First-principles data

Calculations on a surface In atom (bonded to 5 O, and to S of the adsorbate; 1.2 Å below the adsorbate-free surface's top heavy atom) beside intact adsorbed EtSH on clean (111) facet of bixbyite-structured In2O3 (adsorption density 0.56 nm⁻²) with HSE06 ΔSCF on r²SCAN+rVV10 geometries (remark: its lab check passed, but had no case like this; its calibration, in a metal, may not carry over; at best metastable, as a reacted form is lower) yield a core-level In 3d5/2 binding energy (from the vacuum level of the adsorbate-free surface, calibrated to one measured line) of 449.63 eV. With HSE06 ΔSCF on r²SCAN+rVV10 geometries, we obtain for a surface In atom (bonded to 3 P, and to N of the adsorbate; 0.1 Å below the adsorbate-free surface's top heavy atom) beside the adsorbed product of the step Ti(NMe2)4 → Ti(NMe2)3* + NMe2* on InP(110) (clean surface) (adsorption density 0.68 nm⁻²) (remark: its lab check passed, but had no case like this; its calibration, in a metal, may not carry over; the product may have lower forms) a core-level In 3d5/2 binding energy (from the vacuum level of the adsorbate-free surface, calibrated to one measured line) of 448.91 eV.